Calculated properties

Task: estimate the r²SCAN result for NbWMo2Si2Ge6 [Imm2].
Answer: mean distance from Nb to its 10 nearest neighbours 2.711 Å

Task: estimate the r²SCAN result for W4NbMoGe4Si8 [Amm2].
Answer: mean distance from Nb to its 10 nearest neighbours 2.662 Å

Q: What does r²SCAN give for Hf5Nb3In4 [Cm]?
A: The mean distance from Nb to its 10 nearest neighbours is 3.041 Å and the mean distance from Hf to its 10 nearest neighbours is 3.059 Å.